Hg3GeTe5 (C2221) was studied in r2SCAN+rVV10, where its mass density equals 7.09 g/cc, its energy above the convex hull of competing phases equals 22 meV/atom and its atomization energy per atom equals 2.20 eV per atom.

Within r2SCAN+rVV10, the (310) surface of TlGeO3 (Pm-3m) is found to have an E_surf of 0.85 J m-2.